Simulation summary

compound; system; functional; remark; isotropic hyperfine parameter a(⁶⁹Ga) [MHz]; dipolar hyperfine coupling T(⁶⁹Ga) (A∥ = A_iso + 2T) [MHz]
GaN; phosphorus–fluorine defect pair (P_{N}–F_{N}), charge +1, spin 1/2, about C1 symmetry, nucleus: Ga with 4 N at 1.94 to 1.95 Å, 3.14 Å from the atom with the most spin; DD-PBE0 on HSE06 geometries; "this charge is never the stable one; the isotropic part lacks core polarization"; 51.4; 3.22